DFT results

Cd3RuZn3 [C2/m] | PET-OMat-S (machine-learned potential) | formation energy: 0.0 eV/atom
PdNb2Te6 [C2/m] | HSE06+D3(BJ) (remark: doubtful: it includes the strain energy of another functional's geometry) | formation energy: -0.5 eV/atom
CaIn4N4Zn3 [I4mm] | AM05 (remark: doubtful: it includes the strain energy of another functional's geometry) | formation energy: 0.1 eV/atom
Al4CoGd2Ge2 [I4/mmm] | MACE-MPA-0 (machine-learned potential) | formation energy: -0.7 eV/atom
AlCo4Ti5 [P4/mmm] | PET-OMat-S (machine-learned potential) | formation energy: -0.4 eV/atom
Se4SnZr [Pmn2_1] | TM (remark: doubtful: it includes the strain energy of another functional's geometry) | formation energy: -0.9 eV/atom
CoEuO3 perovskite | PBEsol | formation energy: -2.1 eV/atom
AgAuCoNiSn4 [Cm] | PBEsol | formation energy: -0.2 eV/atom